Calculated properties

1. KLaSn2O6 [I-42m]: SevenNet-0 (machine-learned potential) formation energy from the elements -2.12 eV per atom
2. strontium lanthanum scandium oxide (SrLaScO4) [I4mm, no. 107]: r2SCAN+rVV10 (remark: doubtful: it includes the strain energy of another functional's geometry) formation energy from the elements -3.65 eV per atom